[GGA-PBE] Ge3N4 (I-43d, cubic), -2.25% biaxial strain in the (110) plane: average of the two in-plane principal stresses (tension taken as positive) = -9.325 GPa
[GGA-PBE] NbTi3Si2Ge2 (Pmmm, orthorhombic), at 2.5 GPa: V/N = 15.5 Å3/atom
[GGA-PBEsol] hcp Ag (P63/mmc), started as hcp (remark: doubtful): Fermi velocity averaged over the Fermi surface = 12.89 10⁵ m/s
[GGA-PBEsol] rhombohedral BiAlO3 (R3c, rhombohedral), -2% biaxial strain in the (0001) plane: strain along the (0001) plane normal = 0.974 %
[GFN1-xTB (tight binding)] W3SnS5Se3 (P3m1, trigonal), -4.5% uniaxial strain along [11-20] (remark: doubtful: it relaxed to a cell whose proportions differ from the given one's by over 8%): near-Fermi-level density of states (DOS, window half-width ≈ 0.4 eV) = 0.189 states/eV per atom, E_strained − E_unstrained = 18.18 meV/atom, longitudinal stress in uniaxial tension (+) or compression (−) = -6.889 GPa
[DFT-LDA] wurtzite ZnO (P6_3mc, hexagonal), -1% uniaxial strain along [1-100]: average electron effective mass = 0.15 m_e; vs observed: unstrained ZnO (wurtzite, P63mc): electron mass 0.27 m_e
[MACE-MPA-0 (machine-learned potential)] Li2SrNb2Se7 (I4/mmm): formation energy from the elements = -0.91 eV atom⁻¹
[revPBE+D3(BJ)] ordered SnGe0.5Si1.5N4 (Pm, monoclinic), +2.25% biaxial strain in the (001) plane, other dimensions held: hole effective mass m_h* harmonically averaged over directions = 1.933 m_e
[RPBE] ScAlN2 (R3m): V/N = 12.8 Å3/atom
[GFN1-xTB (tight binding)] In5GaN6 (P31m, trigonal): V/N = 16.5 Å3/atom
[PBE0@PBE] AuBr (P42/ncm), -1.6% biaxial strain in the (001) plane: calculated direct band gap = 3.067 eV
[GGA-PBE] PdAu6CoIn2 (P3m1, trigonal) (remark: not the ground state): near-E_F spin polarization = -49.45 %, largest atomic spin magnetic moment = 1.841 μ_B
[GGA-PBEsol] ordered Ge2.5Si0.5N4 (I-4, tetragonal), +1% biaxial strain in the (001) plane: E_strained − E_unstrained = 1.606 meV/atom, average of the two in-plane principal stresses (tension taken as positive) = 2.617 GPa
[r²SCAN] SnSSe, nanosheet, on the lattice of WSSe: near-Fermi-level density of states (DOS, window half-width ≈ 0.2 eV) = 0.599 states/eV per atom
[HSE06@PBE] InGaO3 (R-3c): calculated band gap = 2.65 eV; vs observed: InGaO3 (β-Ga2O3 type, C2/m): band gap 3.3 eV (approximate)
[GFN1-xTB (tight binding)] CaF2-type NiSi2 (remark: without LO-TO splitting): highest optical phonon frequency at Γ = 184 cm⁻¹
[PET-OMat-S (machine-learned potential)] Pd2MnNiO4 (C2/m) (remark: without LO-TO splitting): highest optical phonon frequency at Γ = 623 cm⁻¹
[GGA-PBEsol] Hf2NbTi3C6 (C2/m, monoclinic), -2.4% biaxial strain in the (001) plane: near-Fermi-level density of states (DOS, window half-width ≈ 0.4 eV) = 0.212 states/eV per atom
[GFN1-xTB (tight binding)] Mo3ReS8 (Pmm2, orthorhombic), +0.8% biaxial strain in the (010) plane (remark: doubtful: it relaxed to a cell whose proportions differ from the given one's by over 8%): near-Fermi-level density of states (DOS, window half-width ≈ 0.4 eV) = 0.278 states/eV per atom, E_strained − E_unstrained = 1.236 meV/atom, average of the two in-plane principal stresses (tension taken as positive) = 1.405 GPa
[r²SCAN] TaGe (P6_3/mmc, hexagonal): V/N = 16.8 Å3/atom
[GGA-PBE] V3TiS4Se4 (P-6m2, hexagonal): magnetic moment per atom = 0.21 μ_B/atom
[GFN1-xTB (tight binding)] NbWMo2S8 (Imm2, orthorhombic), +3% biaxial strain in the (010) plane: near-Fermi-level density of states (DOS, window half-width ≈ 0.4 eV) = 0.325 states/eV per atom
[MACE-MPA-0 (machine-learned potential)] SrAl2TiO6 (R32, rhombohedral), at 3 GPa: V/N = 10.2 Å3/atom
[HSE] Cu3SbS4 (I-43m, cubic), on the lattice of Na3SbS4: calculated band gap = 1.19 eV; vs observed: unstrained Cu3SbS4 (famatinite, I-42m): band gap 0.74 eV (298 K)